Calculated properties

At the DD-r2SCAN level, interstitial Ni in diamond cubic Si (Fd-3m) (in its lowest form at each charge) shows a minimum principal component of the elastic dipole tensor for q = 0 (positive = expansive) of 1.9 eV, an intermediate eigenvalue of the elastic dipole tensor in charge state 0 (positive for lattice expansion) of 1.9 eV and a largest eigenvalue of the defect force-dipole tensor at charge 0 (positive when the defect expands the lattice) of 4.3 eV.
According to DD-r2SCAN, Ir at an interstitial site (Irᵢ) in quartz (silica) (P3₂21, trigonal) (most stable configuration of each charge state) (remark: the supercell may bias an open shell's anisotropy; not checked against measurements) has a minimum principal component of the elastic dipole tensor for q = 0 (positive = expansive) of 0.8 eV, an intermediate eigenvalue of the elastic dipole tensor in charge state 0 (positive for lattice expansion) of 2.8 eV and a largest eigenvalue of the defect force-dipole tensor at charge 0 (positive when the defect expands the lattice) of 16.3 eV.
According to r2SCAN meta-GGA, P on N's site next to interstitial N in wurtzite GaN (P63mc) (in its lowest form at each charge) (remark: not checked against measurements) has an algebraically smallest eigenvalue of Pij, the elastic dipole tensor, in the +1 charge state with EF at the valence-band edge (positive if the crystal expands) of 11.3 eV, an intermediate principal double-force moment of the defect (elastic dipole, positive = expansive), charge +1, Fermi level at the top of the valence band of 21.1 eV and a largest principal value of the elastic dipole tensor in charge state +1 with the Fermi level at the VBM (positive for lattice expansion) of 36.6 eV.
According to r2SCAN meta-GGA, the complex formed by B substituting for Al and an Al-site vacancy (B_Al–V_Al) in 2H-aluminum nitride (at the global minimum of its migration energy profile) (remark: a rival form or path lies close; not checked against measurements) has an algebraically smallest eigenvalue of Pij, the elastic dipole tensor, in the -3 charge state with EF at the valence-band edge (positive if the crystal expands) of -27.2 eV, an intermediate principal double-force moment of the defect (elastic dipole, positive = expansive), charge -3, Fermi level at the top of the valence band of 6.5 eV and a largest principal value of the elastic dipole tensor in charge state -3 with the Fermi level at the VBM (positive for lattice expansion) of 13.0 eV.
At the DD-r2SCAN level, the complex formed by N substituting for O and Si substituting for Ga (N_O–Si_Ga) in monoclinic InGaZnO₄ (IGZO) (P2/m, monoclinic) (chemically ordered cations, lowest-energy relaxed structure in each charge state) (remark: not checked against measurements) shows a minimum principal component of the elastic dipole tensor for q = 0 (positive = expansive) of -7.0 eV, an intermediate eigenvalue of the elastic dipole tensor in charge state 0 (positive for lattice expansion) of -4.0 eV and a largest eigenvalue of the defect force-dipole tensor at charge 0 (positive when the defect expands the lattice) of -0.2 eV.
According to DD-r2SCAN, Li substituting for In (Li_In) in bixbyite indium oxide (most stable configuration of each charge state) (remark: not checked against measurements) has a minimum principal component of the elastic dipole tensor for q = 0 (positive = expansive) of -10.1 eV, an intermediate eigenvalue of the elastic dipole tensor in charge state 0 (positive for lattice expansion) of -1.9 eV and a largest eigenvalue of the defect force-dipole tensor at charge 0 (positive when the defect expands the lattice) of 1.6 eV.
According to r2SCAN meta-GGA, H at an interstitial site (Hᵢ) in β-gallium oxide (C2/m, monoclinic) (at the global minimum of its migration energy profile) (remark: not checked against measurements) has an algebraically smallest eigenvalue of Pij, the elastic dipole tensor, in the +1 charge state with EF at the valence-band edge (positive if the crystal expands) of 2.4 eV, an intermediate principal double-force moment of the defect (elastic dipole, positive = expansive), charge +1, Fermi level at the top of the valence band of 2.5 eV and a largest principal value of the elastic dipole tensor in charge state +1 with the Fermi level at the VBM (positive for lattice expansion) of 4.2 eV.
According to HSE06 hybrid DFT, the complex formed by an O-site vacancy and a Zn-site vacancy (V_O–V_Zn) in wurtzite zinc oxide (most stable configuration of each charge state) (remark: not checked against measurements) has an algebraically smallest eigenvalue of Pij, the elastic dipole tensor, in the +1 charge state with EF at the valence-band edge (positive if the crystal expands) of 9.0 eV, an intermediate principal double-force moment of the defect (elastic dipole, positive = expansive), charge +1, Fermi level at the top of the valence band of 10.4 eV and a largest principal value of the elastic dipole tensor in charge state +1 with the Fermi level at the VBM (positive for lattice expansion) of 11.6 eV.
At the r2SCAN meta-GGA level, the complex formed by O at an interstitial site and O at an interstitial site (Oᵢ–Oᵢ) in β-silicon nitride (most stable configuration of each charge state) (remark: not checked against measurements) shows a minimum principal component of the elastic dipole tensor for q = 0 (positive = expansive) of 12.2 eV, an intermediate eigenvalue of the elastic dipole tensor in charge state 0 (positive for lattice expansion) of 21.4 eV and a largest eigenvalue of the defect force-dipole tensor at charge 0 (positive when the defect expands the lattice) of 27.4 eV.
At the r2SCAN meta-GGA level, interstitial Hf in monoclinic HfO2 (P21/c) (in its lowest form at each charge) (remark: not checked against measurements) shows an algebraically smallest eigenvalue of Pij, the elastic dipole tensor, in the +2 charge state with EF at the valence-band edge (positive if the crystal expands) of 9.6 eV, an intermediate principal double-force moment of the defect (elastic dipole, positive = expansive), charge +2, Fermi level at the top of the valence band of 22.6 eV and a largest principal value of the elastic dipole tensor in charge state +2 with the Fermi level at the VBM (positive for lattice expansion) of 26.2 eV.
At the HSE06 hybrid DFT level, the complex formed by F substituting for O and a Mg-site vacancy (F_O–V_Mg) in cubic MgO (magnesium oxide) (Fm-3m, cubic) (most stable configuration of each charge state) (remark: not checked against measurements) shows an algebraically smallest eigenvalue of Pij, the elastic dipole tensor, in the -1 charge state with EF at the valence-band edge (positive if the crystal expands) of 1.3 eV, an intermediate principal double-force moment of the defect (elastic dipole, positive = expansive), charge -1, Fermi level at the top of the valence band of 3.6 eV and a largest principal value of the elastic dipole tensor in charge state -1 with the Fermi level at the VBM (positive for lattice expansion) of 3.6 eV.
At the HSE06 hybrid DFT level, Zr substituting for Al (Zr_Al) in corundum (alumina) (most stable configuration of each charge state) (remark: not checked against measurements) shows an algebraically smallest eigenvalue of Pij, the elastic dipole tensor, in the +1 charge state with EF at the valence-band edge (positive if the crystal expands) of 15.5 eV, an intermediate principal double-force moment of the defect (elastic dipole, positive = expansive), charge +1, Fermi level at the top of the valence band of 15.5 eV and a largest principal value of the elastic dipole tensor in charge state +1 with the Fermi level at the VBM (positive for lattice expansion) of 18.8 eV.
According to DD-r2SCAN, C on O's site in hexagonal La2O3 (P-3m1) (in its lowest form at each charge) (remark: not checked against measurements) has an algebraically smallest eigenvalue of Pij, the elastic dipole tensor, in the -2 charge state with EF at the valence-band edge (positive if the crystal expands) of 9.1 eV, an intermediate principal double-force moment of the defect (elastic dipole, positive = expansive), charge -2, Fermi level at the top of the valence band of 10.2 eV and a largest principal value of the elastic dipole tensor in charge state -2 with the Fermi level at the VBM (positive for lattice expansion) of 10.2 eV.
At the HSE06 hybrid DFT level, Al on C's site next to O on C's site in C (Fd-3m) (in its lowest form at each charge) shows an algebraically smallest eigenvalue of Pij, the elastic dipole tensor, in the -1 charge state with EF at the valence-band edge (positive if the crystal expands) of 10.4 eV, an intermediate principal double-force moment of the defect (elastic dipole, positive = expansive), charge -1, Fermi level at the top of the valence band of 28.3 eV and a largest principal value of the elastic dipole tensor in charge state -1 with the Fermi level at the VBM (positive for lattice expansion) of 60.0 eV.
According to DD-r2SCAN, the complex formed by B substituting for Si and B substituting for Si (B_Si–B_Si) in 3C-silicon carbide (F-43m, cubic) (most stable configuration of each charge state) (remark: the pair may not be bound; not checked against measurements) has an algebraically smallest eigenvalue of Pij, the elastic dipole tensor, in the -2 charge state with EF at the valence-band edge (positive if the crystal expands) of -17.0 eV, an intermediate principal double-force moment of the defect (elastic dipole, positive = expansive), charge -2, Fermi level at the top of the valence band of -17.0 eV and a largest principal value of the elastic dipole tensor in charge state -2 with the Fermi level at the VBM (positive for lattice expansion) of -16.6 eV.
At the r2SCAN meta-GGA level, the complex formed by C substituting for N and H at an interstitial site (C_N–Hᵢ) in cubic BN (boron nitride) (F-43m, cubic) (most stable configuration of each charge state) (remark: the pair may not be bound; not checked against measurements) shows an algebraically smallest eigenvalue of Pij, the elastic dipole tensor, in the -2 charge state with EF at the valence-band edge (positive if the crystal expands) of 15.4 eV, an intermediate principal double-force moment of the defect (elastic dipole, positive = expansive), charge -2, Fermi level at the top of the valence band of 16.5 eV and a largest principal value of the elastic dipole tensor in charge state -2 with the Fermi level at the VBM (positive for lattice expansion) of 21.2 eV.
According to r2SCAN meta-GGA, Ar at an interstitial site (Arᵢ) in m-zirconia (at the global minimum of its migration energy profile) (remark: not checked against measurements) has a minimum principal component of the elastic dipole tensor for q = 0 (positive = expansive) of 11.9 eV, an intermediate eigenvalue of the elastic dipole tensor in charge state 0 (positive for lattice expansion) of 15.3 eV and a largest eigenvalue of the defect force-dipole tensor at charge 0 (positive when the defect expands the lattice) of 16.9 eV.
At the HSE06 hybrid DFT level, the complex formed by an O-site vacancy and a Zr-site vacancy (V_O–V_Zr) in monoclinic ordered Hf₀.₅Zr₀.₅O₂ (Pc, monoclinic) (atomically ordered alloy, global-minimum geometry for each charge state q) (remark: not checked against measurements) shows an algebraically smallest eigenvalue of Pij, the elastic dipole tensor, in the -4 charge state with EF at the valence-band edge (positive if the crystal expands) of 2.3 eV, an intermediate principal double-force moment of the defect (elastic dipole, positive = expansive), charge -4, Fermi level at the top of the valence band of 17.5 eV and a largest principal value of the elastic dipole tensor in charge state -4 with the Fermi level at the VBM (positive for lattice expansion) of 18.7 eV.
At the DD-r2SCAN level, Al substituting for Ge (Al_Ge) in argutite (germanium dioxide) (most stable configuration of each charge state) (remark: the supercell may bias an open shell's anisotropy; not checked against measurements) shows a minimum principal component of the elastic dipole tensor for q = 0 (positive = expansive) of -1.2 eV, an intermediate eigenvalue of the elastic dipole tensor in charge state 0 (positive for lattice expansion) of 1.0 eV and a largest eigenvalue of the defect force-dipole tensor at charge 0 (positive when the defect expands the lattice) of 5.1 eV.
According to r2SCAN meta-GGA, Bi on Ti's site in anatase TiO2 (I41/amd) (in its lowest form at each charge) (remark: not checked against measurements) has an algebraically smallest eigenvalue of Pij, the elastic dipole tensor, in the +1 charge state with EF at the valence-band edge (positive if the crystal expands) of 15.1 eV, an intermediate principal double-force moment of the defect (elastic dipole, positive = expansive), charge +1, Fermi level at the top of the valence band of 15.2 eV and a largest principal value of the elastic dipole tensor in charge state +1 with the Fermi level at the VBM (positive for lattice expansion) of 15.2 eV.
According to DFT (PBEsol), Ru substituting for Al (Ru_Al) in L12 scandium trialuminide (Pm-3m, cubic) (remark: not checked against measurements) has a lowest principal elastic dipole moment (positive sign: defect expands the lattice) of -2.2 eV, a P2, elastic dipole tensor eigenvalue with P1 ≤ P2 ≤ P3 (positive for expansion) of -1.4 eV and a largest eigenvalue of the defect force-dipole tensor (positive when the defect expands the lattice) of -1.4 eV.